Ge(111):H with one H per top Ge, etch step (*Ge)GeH2(OH) + H(g) → *Ge• + GeH3(OH)(g) (H• breaking the last Ge-Ge back bond), 1.25 nm² cell | HSE06-D3(BJ)//r2SCAN+rVV10 with a ωB97M-V cluster correction (remark: not checked against measurements) | ΔE<sub>ads</sub> before reaction (negative if bound): 0.04 eV | E<sub>rxn</sub>, isolated reactants to isolated products: -0.92 eV | reaction energy with products still adsorbed, relative to the separated reactants: -1.22 eV | product desorption energy: 0.30 eV
amorphous SiO<sub>2</sub> with 4.1 F/nm², etch step (*O)SiF3 + Cl(g) → *O• + SiClF3(g) (Cl• breaking the last Si-O back bond, from the Si side; once the site has reacted with 2 HF), at a site where one Si atom starts bonded to F at 1.56, F at 1.57, F at 1.57, O at 1.60 Å, 1.45 nm² cell | HSE06-D3(BJ)//r2SCAN+rVV10 with a CCSD(T) cluster correction (remark: not checked against measurements; one patch of a glass that a learned potential made; one site of one small amorphous model; the surface is metastable, as it has a lower form; without the halogen atom's spin-orbit coupling) | ΔE<sub>ads</sub> before reaction (negative if bound): -0.18 eV | E<sub>rxn</sub>, isolated reactants to isolated products: 1.82 eV | reaction energy with products still adsorbed, relative to the separated reactants: 1.30 eV
Si(001)-(2×1) with all other surface sites capped by H, reaction GeCl4(g) → GeCl3* + Cl* (dissociative adsorption) at neighbouring atoms of two dimers in one row (bare Si and bare Si), 2.36 nm² cell | HSE06-D3(BJ)//r2SCAN+rVV10 (remark: not checked against measurements) | adsorption energy of the reactant before it reacts (negative values mean binding): -0.53 eV | ΔE<sub>rxn</sub> from the separated reactants to the product: -3.54 eV